Calculated properties

compound	symmetry	theory	result
strontium cobalt oxide Sr2CoO4	No. 59	r²SCAN+U	average QTAIM atomic volume of Sr 16.1 Å³; average QTAIM atomic volume of Co 6.8 Å³; average QTAIM atomic volume of O 13.2 Å³
potassium lithium hafnium chloride KLiHfCl6	No. 163	r²SCAN+rVV10	average QTAIM atomic volume of K 21.6 Å³; average QTAIM atomic volume of Li 3.6 Å³; average QTAIM atomic volume of Hf 11.4 Å³; average QTAIM atomic volume of Cl 33.6 Å³
intermetallic TiNb5	No. 65	r²SCAN	average QTAIM atomic volume of Ti 12.1 Å³; average QTAIM atomic volume of Nb 19.0 Å³
palladium titanium sulfide PdTi2S4	No. 227	r²SCAN	average QTAIM atomic volume of Pd 19.7 Å³; average QTAIM atomic volume of Ti 9.2 Å³; average QTAIM atomic volume of S 22.8 Å³
As2 O7 Pb1 Rb2	No. 15	r²SCAN	average QTAIM atomic volume of Rb 25.9 Å³; average QTAIM atomic volume of Pb 22.4 Å³; average QTAIM atomic volume of As 8.2 Å³; average QTAIM atomic volume of O 17.4 Å³
scandium ruthenium telluride Sc7Ru2Te2	No. 44	r²SCAN	average QTAIM atomic volume of Sc 13.4 Å³; average QTAIM atomic volume of Ru 37.3 Å³; average QTAIM atomic volume of Te 36.9 Å³
lanthanum nickel palladium silicide La2Ni3PdSi4	No. 115	r²SCAN	average QTAIM atomic volume of La 19.8 Å³; average QTAIM atomic volume of Ni 14.8 Å³; average QTAIM atomic volume of Pd 19.0 Å³; average QTAIM atomic volume of Si 15.8 Å³
francium lanthanum manganese telluride FrLaMnTe3	No. 63	r²SCAN+rVV10	average QTAIM atomic volume of Fr 45.1 Å³; average QTAIM atomic volume of La 23.3 Å³; average QTAIM atomic volume of Mn 16.8 Å³; average QTAIM atomic volume of Te 51.0 Å³
samarium manganese titanium oxide Sm2MnTiO6	No. 14	r²SCAN+U	average QTAIM atomic volume of Sm 14.9 Å³; average QTAIM atomic volume of Mn 9.2 Å³; average QTAIM atomic volume of Ti 6.7 Å³; average QTAIM atomic volume of O 12.7 Å³
Ca5AgZn2	I4/mcm	r²SCAN	average QTAIM atomic volume of Ca 18.2 Å³; average QTAIM atomic volume of Ag 59.6 Å³; average QTAIM atomic volume of Zn 41.6 Å³
orthorhombic Ru2Ge3	-	r²SCAN	average QTAIM atomic volume of Ru 16.3 Å³; average QTAIM atomic volume of Ge 14.4 Å³
B1 H1 Hg1 S1	No. 160	r²SCAN+rVV10	average QTAIM atomic volume of Hg 28.2 Å³; average QTAIM atomic volume of B 3.6 Å³; average QTAIM atomic volume of H 9.5 Å³; average QTAIM atomic volume of S 22.1 Å³
strontium chromium fluoride SrCrF6	No. 12	r²SCAN+U	average QTAIM atomic volume of Sr 16.4 Å³; average QTAIM atomic volume of Cr 6.3 Å³; average QTAIM atomic volume of F 12.9 Å³
C1 O2 Zr6	No. 162	r²SCAN	average QTAIM atomic volume of Zr 18.3 Å³; average QTAIM atomic volume of C 14.5 Å³; average QTAIM atomic volume of O 10.9 Å³
HgZnTe2	Pmc21	r²SCAN+rVV10	average QTAIM atomic volume of Hg 29.1 Å³; average QTAIM atomic volume of Zn 17.1 Å³; average QTAIM atomic volume of Te 39.3 Å³
intermetallic Ca2Cu2Al	No. 15	r²SCAN	average QTAIM atomic volume of Ca 15.0 Å³; average QTAIM atomic volume of Cu 25.9 Å³; average QTAIM atomic volume of Al 23.5 Å³